We ran r2SCAN+rVV10 on Mn(NO3)2 (manganous nitrate) (space group #205) and found that its largest atomic magnetic moment is 4.27 μB, its volume magnetization μ0M is 0.00 T and its energy by which FM order is favored over the best competing order is -2 meV per magnetic atom.
We ran r2SCAN+rVV10 on Ge3Se4 (space group #12) and found that its density ρ is 5.60 g/cm^3, its energy above the convex hull of competing phases is 107 meV/atom, its E_coh per atom is 3.45 eV per atom and its total DOS at the Fermi energy is 0.32 per eV per atom.